Simulation summary

Crystal, Symmetry, Case, Method, Remark, E_form [eV]
CoPd8, I4/mmm, "neutral vacancy on the Pd sublattice (V_Pd) (next to 1 Co and 11 Pd), 27-atom simulation cell, Pd-rich chemical potentials", PBEsol, -, 1.6
Zr2NbCN2, I4/mmm, "neutral N-on-C antisite, 30-atom cell, from the pure elements", r2SCAN+SOC, doubtful: it includes the strain energy of another functional's geometry, -1.2
ScHf4N4, I4/m, "neutral Sc vacancy, 36-atom cell, from the pure elements", r2SCAN+SOC, -, 2.5
Pd9AgBi2, P4/mmm, "neutral Pd antisite on the Bi site (Pd_Bi), 24-atom host supercell, chemical potentials taken from the elemental phases", HSE06, doubtful: it includes the strain energy of another functional's geometry, 1.8
Ti6PtGe2, P-62m, "neutral Pt antisite on the Ti site (Pt_Ti) (13-fold site), 27-atom host supercell, chemical potentials taken from the elemental phases", HSE06, doubtful: it includes the strain energy of another functional's geometry, 0.1
ScZnGaAl, Pmmm, "neutral C interstitial, 32-atom cell, from the pure elements", SG4, -, 1.1
HfNiAl5, P4/mmm, "neutral Ni vacancy, 28-atom cell, from the pure elements", HSE06, doubtful: it includes the strain energy of another functional's geometry, 2.3
CuInHfSe4, Imma, "neutral Se vacancy (next to 1 Cu, 1 Hf and 2 In), 28-atom cell, from the pure elements", PBEsol, -, 2.5
RhTe6Cl3, R-3c, "neutral vacancy on the Te sublattice (V_Te), 40-atom host supercell, chemical potentials taken from the elemental phases", PET-MAD-S 1.6 (machine-learned potential), doubtful: it includes the strain energy of another functional's geometry, 1.3
Pd13Ag3, Amm2, "neutral vacancy on the Pd sublattice (V_Pd) (site 4 of 7), 32-atom simulation cell, Pd-rich chemical potentials", TM, doubtful: it includes the strain energy of another functional's geometry, 1.7
Zr3Pt4Sb4, I-42m, "neutral Zr vacancy (site 2 of 2), 33-atom cell, from the pure elements", HSE06, doubtful: it includes the strain energy of another functional's geometry, 5.1
AuAlS2, P2/c, "neutral vacancy on the Al sublattice (V_Al), 32-atom host supercell, chemical potentials taken from the elemental phases", r2SCAN+D3(BJ)-ATM, doubtful: it includes the strain energy of another functional's geometry, 5.8
Rb2NbBr4I2, I4/mmm, "neutral vacancy on the I sublattice (V_I), 36-atom host supercell, chemical potentials taken from the elemental phases", r2SCAN+SOC, doubtful: it includes the strain energy of another functional's geometry, 2.2
Ag2SbBS4, Pmn21, "neutral B-on-S antisite (site 1 of 3), 32-atom cell, from the pure elements", LDA, doubtful: it includes the strain energy of another functional's geometry, 3.9
ordered ZnS0.5Se0.5, Cm, "neutral vacancy on the Se sublattice (V_Se) (site 2 of 4), 32-atom host supercell, chemical potentials taken from the elemental phases", r2SCAN+rVV10, doubtful: it includes the strain energy of another functional's geometry, 4.0
Ca2Ni2GaC, Immm, "neutral Ca self-interstitial (Ca_i), 24-atom host supercell, chemical potentials taken from the elemental phases", mBEEF, doubtful: it includes the strain energy of another functional's geometry, 2.9
CoPdNi14, Amm2, "neutral vacancy on the Ni sublattice (V_Ni) (site 3 of 7), 48-atom host supercell, chemical potentials taken from the elemental phases", r²SCAN, -, 1.5
In4N2PAs, P3m1, "neutral N antisite on the P site (N_P), 32-atom host supercell, chemical potentials taken from the elemental phases", PBEsol, -, 0.3
IrRh4Al5, P4/mmm, "neutral vacancy on the Al sublattice (V_Al) (site 3 of 3), 40-atom host supercell, chemical potentials taken from the elemental phases", MACE-MPA-0 (machine-learned potential), -, 2.8
GaAl7As4Sb4, R3m, "neutral Ga-on-Sb antisite (site 1 of 4), 48-atom cell, from the pure elements", HSE06, doubtful: it includes the strain energy of another functional's geometry, 2.2
Hf3FeCo2, P-3m1, "neutral vacancy on the Co sublattice (V_Co) (site 3 of 3), 36-atom host supercell, chemical potentials taken from the elemental phases", PET-OMat-S (machine-learned potential), -, 1.3
Pt2CuAl, P4/mmm, "neutral Pt antisite on the Al site (Pt_Al), 32-atom host supercell, chemical potentials taken from the elemental phases", BEEF-vdW, doubtful: it includes the strain energy of another functional's geometry, 2.7
Ta2Mo, P-3m1, "neutral vacancy on the Mo sublattice (V_Mo), 36-atom simulation cell, Ta-rich chemical potentials", PET-OMAD-S (machine-learned potential), -, 3.1
Mg2ZrO4, Fd-3m, "neutral Mg antisite on the Zr site (Mg_Zr), 28-atom host supercell, chemical potentials taken from the elemental phases", HSE06, doubtful: it includes the strain energy of another functional's geometry, 8.4
Cr2FeGaN, P4/mmm, "neutral Fe antisite on the Ga site (Fe_Ga), 30-atom host supercell, chemical potentials taken from the elemental phases", HSE06, doubtful: it includes the strain energy of another functional's geometry, 0.7
Zr2TiSe6, P-3m1, "neutral vacancy on the Se sublattice (V_Se) (site 3 of 3), 36-atom host supercell, chemical potentials taken from the elemental phases", PET-OMat-S+D3(BJ) (machine-learned potential), -, 3.4
ordered Mg0.5Hg0.5Te, P-4m2, "neutral vacancy on the Mg sublattice (V_Mg), 32-atom host supercell, chemical potentials taken from the elemental phases", MACE-MPA-0 (machine-learned potential), -, 2.3
CsLiHgSe2, C2/m, "neutral Cs self-interstitial (Cs_i), 30-atom host supercell, chemical potentials taken from the elemental phases", PBEsol+D3(BJ), doubtful: it includes the strain energy of another functional's geometry, 0.5
Ba2CN2I2, C2/m, "neutral Ba vacancy, 28-atom cell, from the pure elements", PBEsol, -, 7.0
La2ZrPd9, P4/mmm, "neutral La self-interstitial (La_i), 24-atom host supercell, chemical potentials taken from the elemental phases", r²SCAN, doubtful: two programs disagree under PBEsol, 4.8
SrRuIrO6, P312, "neutral interstitial H (H_i), 27-atom host supercell, chemical potentials taken from the elemental phases", r2SCAN+D3(BJ), doubtful, -0.8
ordered Cd0.5Zn0.5S, F-43m, "neutral vacancy on the S sublattice (V_S) (next to 4 Cd), 32-atom host supercell, chemical potentials taken from the elemental phases", OFR2, doubtful: it includes the strain energy of another functional's geometry, 2.2